Computed values

Formula	Symmetry	experimental value	Theory	Remark	Result
AlOBr	No. 29	-	rev-vdW-DF2	-	mass per unit volume 3.35 g cm⁻³; energy relative to the most stable decomposition products 27 meV atom⁻¹
Tl₂Hg₃Te₄	No. 15	-	PBEsol	-	total magnetic moment per atom 0.00 μB/atom
CoTe₂	No. 164	CoTe2 (Pnnm): formation enthalpy -19.5 kcal/mol (measured at 603-723 K, corrected to 298 K with estimated heat capacity change, emf cell)	r2SCAN+D4	-	formation energy from the elements -0.17 eV/atom
SrPtSe₂	No. 148	-	r2SCAN	-	theoretical smallest direct gap 1.56 eV
CuMgMnGaO₄	No. 82	-	r2SCAN+U	the magnetic order is undecided	largest atomic magnetic moment 4.06 μB; μ_0M_s 0.00 T; ferromagnetic stabilization energy relative to the lowest competing magnetic order -0.4 meV per magnetic atom
CuAs3	I-42d	-	r2SCAN+rVV10	-	average volume per atom 21.4 Å³/atom
PtSi2O6	C2	-	r2SCAN	-	formation energy from the elements -2.17 eV/atom
BaSiO₃	No. 19	-	r2SCAN	-	shear modulus μ 31 GPa; elastic modulus 80 GPa